First-principles data

CH3CH2CH2CH3/Ir(100) by r2SCAN+rVV10//rev-vdW-DF2 (remark: the same calculation in rev-vdW-DF2 missed its lab check) -> ΔE_ads (negative for stable adsorption) -0.72 eV, formation energy relative to CH4(g) and H2(g) 1.49 eV
SiMe3(NMe2) adsorbed on α-cristobalite SiO2(101) with 4.9 NH2 per nm², associative (non-dissociative) adsorption at 0.61 nm⁻² by RPBE-D3//r2SCAN+rVV10 (remark: not checked against measurements; the surface is metastable, as it has a lower form) -> binding energy to the surface (negative if bound) -0.69 eV